{"compound": "La₂O₂Se", "space_group": "P-3m1", "method": "r2SCAN+rVV10", "ρ [g/cm3]": 6.27, "cohesion energy [eV per atom]": 6.80}
{"compound": "GeSb₂I₂", "space_group": "R-3m", "method": "r2SCAN+rVV10", "ρ [g/cm3]": 5.32, "energy relative to competing phases [meV/atom]": 51, "cohesion energy [eV per atom]": 2.66}
{"compound": "KHgScS₃", "space_group": "P2₁/m", "method": "r2SCAN+rVV10", "ρ [g/cm3]": 4.28, "energy relative to competing phases [meV/atom]": 89, "cohesion energy [eV per atom]": 3.88}
{"compound": "hexagonal Ni₃Sn", "method": "r²SCAN", "ρ [g/cm3]": 9.77, "energy relative to competing phases [meV/atom]": 8, "cohesion energy [eV per atom]": 4.43, "D(EF) [per eV per atom]": 0.51}
{"compound": "Pb₂HfO₄", "space_group": "Fmm2", "method": "LDA", "ρ [g/cm3]": 10.28}
{"compound": "PtTeSe", "space_group": "P3m1", "method": "rev-vdW-DF2", "ρ [g/cm3]": 9.82, "energy relative to competing phases [meV/atom]": 7, "D(EF) [per eV per atom]": 0.35}
{"compound": "UCo", "space_group": "I2₁3", "experiment": "density 15.37 g/cm³ (body-centered cubic)", "method": "r²SCAN", "ρ [g/cm3]": 16.09, "cohesion energy [eV per atom]": 5.22, "D(EF) [per eV per atom]": 0.837}
{"compound": "W₄P₄Se₅S₆", "space_group": "P3", "method": "r2SCAN+rVV10", "ρ [g/cm3]": 5.36, "energy relative to competing phases [meV/atom]": 38, "cohesion energy [eV per atom]": 4.72}
{"compound": "Ca₂WO₅", "space_group": "Pna2₁", "method": "r²SCAN", "ρ [g/cm3]": 5.63, "energy relative to competing phases [meV/atom]": 46, "cohesion energy [eV per atom]": 6.24}
{"compound": "SrRh₂Zn₂", "space_group": "I4/mmm", "method": "r²SCAN", "ρ [g/cm3]": 7.45, "energy relative to competing phases [meV/atom]": 74, "cohesion energy [eV per atom]": 3.48, "D(EF) [per eV per atom]": 0.41}
{"compound": "Rh2As", "space_group": "Fm-3m", "method": "r²SCAN", "ρ [g/cm3]": 10.11, "energy relative to competing phases [meV/atom]": -116, "cohesion energy [eV per atom]": 5.11, "D(EF) [per eV per atom]": 0.34}
{"compound": "Pd4Ag2P", "space_group": "P4/mmm", "method": "GGA-PBEsol", "ρ [g/cm3]": 10.49, "D(EF) [per eV per atom]": 0.33}
{"compound": "Ca₂Ag₂Sn₂Te₅", "space_group": "P3m1", "method": "r²SCAN", "ρ [g/cm3]": 5.82, "energy relative to competing phases [meV/atom]": 22, "cohesion energy [eV per atom]": 3.33}
{"compound": "CsAuBr₂Cl", "space_group": "I4/mmm", "method": "r2SCAN+rVV10", "ρ [g/cm3]": 5.47, "energy relative to competing phases [meV/atom]": -3, "cohesion energy [eV per atom]": 2.90}
{"compound": "CsZnSb", "space_group": "P63/mmc", "method": "r2SCAN+rVV10", "ρ [g/cm3]": 4.97, "energy relative to competing phases [meV/atom]": -89, "cohesion energy [eV per atom]": 2.26}
{"compound": "perovskite CsCaH₃", "method": "r²SCAN", "ρ [g/cm3]": 3.00, "energy relative to competing phases [meV/atom]": 6, "cohesion energy [eV per atom]": 2.46}
{"compound": "KNa2Cu3As2", "space_group": "R-3m", "method": "r²SCAN", "ρ [g/cm3]": 4.29, "energy relative to competing phases [meV/atom]": -29, "cohesion energy [eV per atom]": 2.97}
{"compound": "LiRe₂", "space_group": "P6₃/mmc", "method": "r²SCAN", "ρ [g/cm3]": 13.98, "energy relative to competing phases [meV/atom]": 236, "cohesion energy [eV per atom]": 5.32, "D(EF) [per eV per atom]": 0.38}
{"compound": "Ta3C2N", "space_group": "R-3m", "method": "r²SCAN", "ρ [g/cm3]": 14.72, "energy relative to competing phases [meV/atom]": 42, "cohesion energy [eV per atom]": 8.18, "D(EF) [per eV per atom]": 0.27}
{"compound": "Cd₂P₂O₇", "space_group": "C2/m", "experiment": "Cd2P2O7 (P-1): density 4.9 g/cm³", "method": "r²SCAN", "ρ [g/cm3]": 4.82, "energy relative to competing phases [meV/atom]": -37, "cohesion energy [eV per atom]": 4.74}
{"compound": "vacancy-ordered double perovskite Rb₂PdBr₆", "method": "r2SCAN+rVV10", "ρ [g/cm3]": 4.59, "energy relative to competing phases [meV/atom]": -82, "cohesion energy [eV per atom]": 2.82}
{"compound": "La₂H₅", "space_group": "P4/mmm", "method": "r²SCAN", "ρ [g/cm3]": 5.30, "energy relative to competing phases [meV/atom]": 6, "cohesion energy [eV per atom]": 3.50, "D(EF) [per eV per atom]": 0.19}
{"compound": "CsXeF₇", "space_group": "P2₁3", "method": "r²SCAN", "ρ [g/cm3]": 4.27, "energy relative to competing phases [meV/atom]": -125, "cohesion energy [eV per atom]": 2.07}
{"compound": "LuAgMgS3", "space_group": "P3m1", "method": "r²SCAN", "ρ [g/cm3]": 5.31, "energy relative to competing phases [meV/atom]": 41, "cohesion energy [eV per atom]": 4.49}